* AlSb (F-43m): r²SCAN enthalpy of formation -0.3 eV per atom; vs lab value: formation enthalpy -50.4 kJ/mol (zincblende, 298.15 K)
* Nd2SrB15H2 (I4/mmm, #139): r²SCAN enthalpy of formation -0.5 eV per atom
* InGeSiP (Pmn21, #31): r²SCAN+rVV10 enthalpy of formation -0.1 eV per atom
* Hg3Mo8Se16 (P-3m1): r²SCAN+rVV10 enthalpy of formation -0.6 eV per atom
* CoNbGe (F-43m, #216): r²SCAN enthalpy of formation -0.5 eV per atom
* perovskite VSrO3: r²SCAN enthalpy of formation -3.0 eV per atom
* CaLiSbSiO6 (P42/n, #86): r²SCAN enthalpy of formation -2.4 eV per atom
* LuNdF6 (P321, #150): r²SCAN enthalpy of formation -4.4 eV per atom
* MgNa3As (P4/nmm, #129): r²SCAN enthalpy of formation -0.4 eV per atom
* CaB6 (Pm-3m, #221): r²SCAN enthalpy of formation -0.5 eV per atom; vs lab value: formation enthalpy -28.6 kcal/mol (298 K)
* SnSr4Te5 (P-3m1, #164): r²SCAN+rVV10 enthalpy of formation -1.6 eV per atom
* TiBeSi (Pnma): r²SCAN enthalpy of formation -0.6 eV per atom
* Sn17Hg2 (Fd-3m, #227): r²SCAN+rVV10 enthalpy of formation 0.0 eV per atom
* Cr2Ca3O8 (C2/c, #15): GGA-PBEsol enthalpy of formation -2.5 eV per atom
* LiBaAs (P4/nmm): rev-vdW-DF2 enthalpy of formation -1.1 eV per atom
* VO2 (P-3m1): r²SCAN enthalpy of formation -2.4 eV per atom; vs lab value: V2O4 (monoclinic distorted rutile, P21/c): formation enthalpy -341.2 kcal/mol (298.15 K)
* Mg6LuCsS8 (R-3m, #166): HSE enthalpy of formation -1.7 eV per atom
* TaLi3O4 (P2/c, #13): r²SCAN enthalpy of formation -2.7 eV per atom
* InGa12AlN14 (R3): r²SCAN enthalpy of formation -0.7 eV per atom
* PdFe3 (P4/mmm, #123): r²SCAN enthalpy of formation 0.0 eV per atom
* MoRe2N2 (R-3m): vdW-DF-cx enthalpy of formation -0.3 eV per atom
* Mn2GeO6 (C2/m, #12): HSE enthalpy of formation -1.6 eV per atom
* Sc4Pt3AuHg4 (P4mm): r²SCAN enthalpy of formation -0.8 eV per atom
* BaPd2O3 (Cmmm): r²SCAN enthalpy of formation -1.3 eV per atom